Computed values

Crystal, Space group, System, Functional, Remark, Result
the gas-phase reaction GeCl3 → GeCl2 + Cl, -, -, a collision-limit estimate on CCSD(T)//PBE0-D3(BJ), not checked against measurements, "log10(k∞,max/s⁻¹) at 200 °C -2.8; log10(k∞,max/s⁻¹) at 300 °C 0.5; log10(k∞,max/s⁻¹) at 400 °C 2.8"
the gas-phase reaction Sn(tBu)(NMe2)3 + HF → Sn(tBu)F(NMe2)2 + HNMe2, -, -, transition-state theory on ωB97M(2)//PBE0-D3(BJ), not checked against measurements; the reactants first form a complex; the barrier from the reactants' complex may be much higher, "log10(k′/s⁻¹), with k′ the pseudo-first-order rate constant at 100 Pa co-reactant and 400 °C 6.7"
Si-N bond scission by aqueous H3PO4 in SiH(OH)2-NHSiH3 (a model cluster for Si3N4), -, "3 additional explicit H₂O, etchant at 1 mol L⁻¹, associative reaction path", ωB97M-V/SMD//B3LYP-D4, this method missed its lab check, "electronic energy of the reactant complex relative to the isolated reactants -43.3 kJ/mol; TS1 electronic energy relative to infinitely separated reactants (Si-O bond forming, H transferring) -32.5 kJ/mol; electronic energy of INT (adduct) relative to infinitely separated reactants -78.8 kJ/mol; electronic energy of the second transition state (Si–N bond breaking) with respect to the isolated reactants -63.6 kJ/mol; electronic energy of the post-reactive complex measured from the reactants at infinite separation -112.3 kJ/mol"
amorphous In-Ga-Zn oxide (In:Ga:Zn = 2:1:2), -, "In atom (with a share of the trapped electrons; neighbours O at 2.14, 2.28 and 2.50 Å; nearest metal Zn at 2.94 Å; 2.51 Å from the defect) at an O vacancy holding one H (charge -1; as H on metal; the missing O was bonded to 1 In, 1 Ga and 1 Zn; nearest metals Ga at 1.8 Å, Zn at 2.0 Å, In at 2.5 Å, Zn at 3.0 Å and Zn at 3.3 Å)", LAK on r²SCAN geometries, "such values missed their lab check, which had only other elements; a learned potential made the glass; it may ionize in a larger cell; metals trap two of the electrons, and in HSE06 such forms are almost never as stable as charge +1; includes a lasting rearrangement of the glass", ¹¹⁵In quadrupole coupling C_Q (eQV_zz/h) -294 MHz; quadrupolar asymmetry 0.83
clean (110) facet of W, -, "reaction Mo(cht)(CO)3 → C10H7MoO3* + H* (by C-H scission; Mo(cht)(CO)3 = tricarbonyl(cycloheptatriene)molybdenum) at a full inhibitor layer of acetic acid (bound by AcOH → C2H3O2* + ½ H2; 7.4 per nm²), less one molecule per cell,, 10 Pa gas pressure, 1.48 nm² cell", transition-state theory on rev-vdW-DF2//r²SCAN+rVV10, "not checked against measurements; a lower path may exist; a product has no bond to the surface, and might desorb; with estimated vibrations", "log10 of the net turnover frequency in s⁻¹ at 150 °C, neglecting competing reactions -35.9; log10 of the net turnover frequency in s⁻¹ at 250 °C, neglecting competing reactions -29.9; log10 of the net turnover frequency in s⁻¹ at 350 °C, neglecting competing reactions -25.8"
4H-SiC, P63mc, "Sb on Si's site, 4H polytype, hexagonal (h) Si site, charge +1, no free-carrier scattering, 1e20 defects/cm³, averaged over directions", r²SCAN + T-matrix and Boltzmann transport, this method missed its lab check on dopants that give free carriers; the defect's scattering is probably a little low, "κL (300 K, defect IFC perturbation only) 363 W/(m K)"
LiPdIn2, Fm-3m, -, RPBE, -, lattice parameter a 6.722 Å
c-Si, -, "Y_{i}, charge 0, spin 3/2, about Td symmetry, nucleus: Si with 4 Si at 2.35 Å, 5.97 Å from the atom with the most spin, mean of 12 alike", PBEsol on HSE06 geometries, the ground state is unsure; probably depends on the cell's size; the isotropic part lacks core polarization, isotropic hyperfine interaction with the ²⁹Si nucleus -6.84 MHz; anisotropic HF interaction constant b for ²⁹Si (defined by A∥ = a + 2b) -0.22 MHz